Calculated properties

HSE06 on r2SCAN geometries gives an O atom (bonded to 1 In, 1 Ga and 1 Zn; to 1 In and 2 Zn without the defect; 3.52 Å from the defect) at interstitial H (charge -1; as a hydroxyl; nearest metals Zn at 2.3 Å, Zn at 2.4 Å, Ga at 2.6 Å, In at 2.6 Å and In at 3.0 Å) in a-In–Ga–Zn–O with cation ratio In:Ga:Zn = 1:3:2 (remark: such values missed their lab check; a learned potential made the glass; metals trap two of the electrons, and in HSE06 such forms are almost never as stable as charge +1) a ¹⁷O quadrupolar coupling constant C_Q of 3.70 MHz.

LAK on r2SCAN geometries gives an O atom (bonded to 1 In, 1 Ga and 2 Zn; 3.04 Å from the defect) at an O vacancy holding one H (charge +1; as H on metal; the missing O was bonded to 1 Ga and 2 Zn; nearest metals Zn at 1.8 Å, Ga at 1.8 Å, Ga at 2.8 Å, Zn at 2.9 Å and Zn at 3.4 Å) in amorphous In-Ga-Zn oxide (In:Ga:Zn = 1:3:6) (remark: such values missed their lab check; a learned potential made the glass) a ¹⁷O quadrupolar coupling constant C_Q of 1.48 MHz.

DFT (r2SCAN) gives an O atom (bonded to 3 Ga; 2.77 Å from the defect) at an O vacancy holding one H (charge +1; as H on metal; the missing O was bonded to 3 Ga; nearest metals Ga at 1.9 Å, Ga at 2.0 Å, Ga at 2.3 Å, Ga at 3.4 Å and Ga at 3.4 Å) in amorphous oxide of Ga and Zn in the atomic ratio 5:1 (remark: such values missed their lab check; a learned potential made the glass) a ¹⁷O quadrupolar coupling constant C_Q of 5.17 MHz and a η (EFG) of 0.38.

HSE06 on r2SCAN geometries gives an O atom (bonded to 3 In; 3.61 Å from the defect) at interstitial H (charge +1; as a hydroxyl; nearest metals In at 2.6 Å, Ga at 2.7 Å, In at 2.7 Å, In at 2.9 Å and In at 3.0 Å) in amorphous In-Ga-Zn oxide (In:Ga:Zn = 3:1:1) (remark: such values missed their lab check; a learned potential made the glass) a ¹⁷O quadrupolar coupling constant C_Q of 5.77 MHz.

HSE06 on r2SCAN geometries gives an O atom (bonded to 3 In; 3.33 Å from the defect) at interstitial H (charge +1; as a hydroxyl; nearest metals In at 2.4 Å, In at 2.7 Å, In at 2.7 Å, In at 2.8 Å and In at 2.8 Å) in amorphous form of In2O3 (remark: such values missed their lab check; a learned potential made the glass) a ¹⁷O quadrupolar coupling constant C_Q of 4.80 MHz.

HSE06 on r2SCAN geometries gives an O atom (bonded to 4 In; 2.98 Å from the defect) at an O vacancy holding one H (charge -1; as H on metal; the missing O was bonded to 4 In; nearest metals In at 2.0 Å, In at 2.2 Å, In at 2.3 Å, In at 2.4 Å and Zn at 3.3 Å) in amorphous oxide of In and Zn in the atomic ratio 5:1 (remark: such values missed their lab check; a learned potential made the glass; it may ionize in a larger cell; metals trap two of the electrons, and in HSE06 such forms are almost never as stable as charge +1) a ¹⁷O quadrupolar coupling constant C_Q of -3.38 MHz.

LAK on r2SCAN geometries predicts that an O atom (bonded to 2 In and 1 Ga; 2.94 Å from the defect) at an O vacancy (charge 0; the missing O was bonded to 2 In and 2 Zn; nearest metals In at 1.3 Å, Zn at 2.1 Å, In at 2.4 Å, Zn at 3.1 Å and Zn at 3.1 Å) in a-In–Ga–Zn–O with cation ratio In:Ga:Zn = 2:1:3 (remark: such values missed their lab check; a learned potential made the glass) has a ¹⁷O quadrupolar coupling constant C_Q of 4.24 MHz.

DFT (r2SCAN) gives an O atom (bonded to 3 Ga; 3.18 Å from the defect) at an O vacancy (charge 0; the missing O was bonded to 2 In and 1 Ga; nearest metals Ga at 1.4 Å, In at 2.1 Å, In at 2.5 Å, Ga at 2.9 Å and Ga at 3.3 Å) in amorphous In-Ga oxide (In:Ga = 1:2) (remark: such values missed their lab check; a learned potential made the glass) a ¹⁷O quadrupolar coupling constant C_Q of 5.85 MHz and a η (EFG) of 0.11.

DFT (r2SCAN) gives an O atom (bonded to 3 In; 2.74 Å from the defect) at an O vacancy with one H 3.4 Å away (charge -1; as H on metal; the missing O was bonded to 3 In and 1 Ga; the metals nearest to the vacant site are In at 1.5 Å, In at 2.0 Å, Ga at 2.2 Å, In at 3.3 Å and Ga at 3.6 Å) in amorphous oxide of In and Ga in the atomic ratio 1:1 (remark: such values missed their lab check; a learned potential made the glass; metals trap two of the electrons, and in HSE06 such forms are almost never as stable as charge +1) a ¹⁷O quadrupolar coupling constant C_Q of 4.96 MHz and a η (EFG) of 0.17.

HSE06 on r2SCAN geometries predicts that an O atom (bonded to 4 Zn; 3.97 Å from the defect) at interstitial H (charge -1; as a hydroxyl; nearest metals Zn at 2.5 Å, Zn at 2.5 Å, Zn at 2.6 Å, Zn at 2.6 Å and Zn at 2.9 Å) in amorphous Ga-Zn oxide (Ga:Zn = 1:5) (remark: such values missed their lab check; a learned potential made the glass; it may ionize in a larger cell; metals trap two of the electrons, and in HSE06 such forms are almost never as stable as charge +1; includes a lasting rearrangement of the glass) has a ¹⁷O quadrupolar coupling constant C_Q of 4.62 MHz.

LAK on r2SCAN geometries gives an O atom (bonded to 1 Ga and 3 Zn; 3.62 Å from the defect) at interstitial H (charge -1; as a hydroxyl; nearest metals Ga at 2.4 Å, Ga at 2.4 Å, Zn at 2.6 Å, Ga at 3.2 Å and Ga at 3.3 Å) in melt-quenched amorphous InGaZnO4 (quench rate 3 K/ps) (remark: such values missed their lab check; a learned potential made the glass; it may ionize in a larger cell; metals trap two of the electrons, and in HSE06 such forms are almost never as stable as charge +1) a ¹⁷O quadrupolar coupling constant C_Q of -2.73 MHz.

r2SCAN with semicore states predicts that an O atom (bonded to 2 In and 1 Ga at 1.82 to 2.23 Å) in amorphous oxide of In and Ga in the atomic ratio 3:1 (melt-quench model no. 8, without defects) (remark: such values missed their lab check; a learned potential made the glass) has a ¹⁷O quadrupolar coupling constant C_Q of 5.31 MHz.

LAK on r2SCAN geometries predicts that an O atom (bonded to 3 In and 1 Ga; to 2 In and 1 Ga without the defect; 3.52 Å from the defect) at an O vacancy (charge +2; the missing O was bonded to 1 In and 2 Ga; nearest metals Ga at 2.0 Å, In at 2.0 Å, Ga at 3.0 Å, Ga at 3.1 Å and Ga at 3.5 Å) in a-In–Ga–Zn–O with cation ratio In:Ga:Zn = 2:3:1 (remark: such values missed their lab check; a learned potential made the glass) has a ¹⁷O quadrupolar coupling constant C_Q of 2.92 MHz.

HSE06 on r2SCAN geometries gives an O atom (bonded to 2 In and 1 Ga; 3.53 Å from the defect) at interstitial H (charge -1; as H on metal; nearest metals Ga at 1.7 Å, In at 1.9 Å, Ga at 3.0 Å, In at 3.2 Å and In at 3.4 Å) in amorphous oxide of In and Ga in the atomic ratio 2:1 (remark: such values missed their lab check; a learned potential made the glass; the structure isn't a minimum in HSE06; usually not the lowest form at this charge) a ¹⁷O quadrupolar coupling constant C_Q of 4.89 MHz.

r2SCAN with semicore states gives an O atom (bonded to 4 In at 2.12 to 2.34 Å) in amorphous In-Zn oxide (In:Zn = 2:1) (defect-free, quenched sample 6) (remark: such values missed their lab check; a learned potential made the glass) a ¹⁷O quadrupolar coupling constant C_Q of -2.14 MHz.

LAK on r2SCAN geometries gives an O atom (bonded to 3 Ga and 1 Zn at 1.86 to 2.17 Å) in amorphous oxide of Ga and Zn in the atomic ratio 2:1 (melt-quench model no. 6, without defects) (remark: such values missed their lab check; a learned potential made the glass) a ¹⁷O quadrupolar coupling constant C_Q of -1.81 MHz.

DFT (r2SCAN) predicts that an O atom (bonded to 2 In and 1 Zn; to 2 In, 1 Ga and 1 Zn without the defect; 2.52 Å from the defect) at interstitial H (charge +1; as a hydroxyl; nearest metals In at 2.8 Å, Zn at 2.8 Å, In at 2.9 Å, Ga at 3.4 Å and In at 3.7 Å) in amorphous In-Ga-Zn oxide (In:Ga:Zn = 10:1:1) (remark: such values missed their lab check; a learned potential made the glass; includes a lasting rearrangement of the glass) has a ¹⁷O quadrupolar coupling constant C_Q of 3.79 MHz and a η (EFG) of 0.13.

r2SCAN with semicore states predicts that an O atom (bonded to 2 Ga and 2 Zn at 1.88 to 2.15 Å) in a-In–Ga–Zn–O with cation ratio In:Ga:Zn = 1:4:1 (melt-quench model no. 7, without defects) (remark: such values missed their lab check; a learned potential made the glass) has a ¹⁷O quadrupolar coupling constant C_Q of -1.56 MHz.

r2SCAN with semicore states gives an O atom (bonded to 3 In at 2.09 to 2.14 Å) in amorphous In-Ga-Zn oxide (In:Ga:Zn = 3:2:1) (defect-free, quenched sample 4) (remark: such values missed their lab check; a learned potential made the glass) a ¹⁷O quadrupolar coupling constant C_Q of 4.77 MHz.

HSE06 on r2SCAN geometries gives an O atom (bonded to 3 Ga; 3.04 Å from the defect) at an O vacancy (charge 0; the missing O was bonded to 3 Ga; nearest metals Ga at 1.4 Å, Ga at 1.5 Å, Ga at 2.3 Å, Ga at 3.3 Å and Ga at 3.3 Å) in amorphous form of Ga2O3 (remark: such values missed their lab check; a learned potential made the glass) a ¹⁷O quadrupolar coupling constant C_Q of 5.80 MHz.

DFT (r2SCAN) predicts that an O atom (bonded to 2 In and 2 Zn; 3.75 Å from the defect) at an O vacancy holding two H (charge 0; as two H on metals; the missing O was bonded to 4 In; nearest metals In at 2.1 Å, In at 2.2 Å, In at 2.5 Å, In at 2.5 Å and Ga at 3.6 Å) in a-In–Ga–Zn–O with cation ratio In:Ga:Zn = 3:1:2 (remark: such values missed their lab check; a learned potential made the glass) has a ¹⁷O quadrupolar coupling constant C_Q of 2.63 MHz and a η (EFG) of 0.47.

DFT (r2SCAN) predicts that an O atom (bonded to 3 In and 1 Zn; 2.48 Å from the defect) at interstitial H (charge +1; as a hydroxyl; nearest metals Zn at 2.6 Å, In at 2.6 Å, In at 2.7 Å, In at 2.7 Å and In at 2.8 Å) in amorphous In-Ga-Zn oxide (In:Ga:Zn = 5:1:3) (remark: such values missed their lab check; a learned potential made the glass; the sign means little, as η is near 1) has a ¹⁷O quadrupolar coupling constant C_Q of 1.92 MHz and a η (EFG) of 0.95.

LAK on r2SCAN geometries gives an O atom (bonded to 3 Ga at 1.85 to 1.91 Å) in amorphous oxide of Ga and Zn in the atomic ratio 1:1 (melt-quench model no. 7, without defects) (remark: such values missed their lab check; a learned potential made the glass) a ¹⁷O quadrupolar coupling constant C_Q of 5.20 MHz.

r2SCAN with semicore states predicts that an O atom (bonded to 3 Ga at 1.84 to 1.96 Å) in amorphous oxide of In and Ga in the atomic ratio 1:5 (melt-quench model no. 8, without defects) (remark: such values missed their lab check; a learned potential made the glass) has a ¹⁷O quadrupolar coupling constant C_Q of 6.20 MHz.